We ran r2SCAN meta-GGA on ruthenium monosilicide (RuSi) (space group C2/m) and found that its absorption cross section per particle volume (C_abs/V) for a small sphere immersed in water, 400 to 700 nm is 10 μm²/μm³ and its absorption cross section per particle volume (C_abs/V) for a small sphere immersed in water, 700 to 1350 nm is 6.3 μm²/μm³. We ran r2SCAN+rVV10 on Y2MgSb4 (space group P-4m2) and found that its absorption cross section per particle volume (C_abs/V) for a small sphere immersed in water, 400 to 700 nm is 14 μm²/μm³ and its absorption cross section per particle volume (C_abs/V) for a small sphere immersed in water, 700 to 1350 nm is 8.3 μm²/μm³. We ran r2SCAN meta-GGA on Cs2 O12 Sc1 U3 (space group R-3m) and found that its free-carrier plasma energy without interband screening is 1.11 eV, its lowest principal unscreened plasma frequency is 0.86 eV, its lowest plasmon energy is 0.90 eV, its width of the transparency window above the plasmon is 2.32 eV, its solar absorptance αs (opaque) is 86 % and its visible light transmission (VLT) through a 10 nm film is 92 %. When Al2 Ni3 Zn2 (space group R-3m) is calculated with r2SCAN meta-GGA, the Ni 3d electron count per atom (filled states) is 9.0, the nickel 3d band centre (filled states only, Fermi level at zero) is -2.07 eV, the Zn 3d electron count per atom (filled states) is 10, the zinc 3d band centre (filled states only, Fermi level at zero) is -7.19 eV, the Al 3p electron count per atom (filled states) is 2.6 and the aluminum 3p band centre (filled states only, Fermi level at zero) is -4.00 eV. We ran r2SCAN meta-GGA on BiZrS2 (space group C2/c) and found that its principal component of the electric field gradient at the bismuth site is 77.1 ×10²¹ V/m², its (Vxx − Vyy)/Vzz at the Bi site is 0.04, its absolute value of the nuclear quadrupole coupling constant of bismuth is 786 MHz, its max. NQR freq. (Bi) is 131 MHz, its principal component of the electric field gradient at the zirconium site is -4.26 ×10²¹ V/m² and its (Vxx − Vyy)/Vzz at the Zr site is 0.21. When Nb2 O8 Pu1 Rb3 (space group P-3m1) is calculated with r2SCAN+U, the magnitude of the Pu spin magnetic moment with spin-orbit coupling is 4.25 μ_B. We ran r2SCAN meta-GGA on V2MoCo (space group P4/mmm) and found that its wavelength of the reflectance dip is 440 nm and its reflectivity at the dip is 57 %. We ran r2SCAN meta-GGA on Mo2 Sc5 (space group I4/mmm) and found that its bulk modulus B is 79 GPa.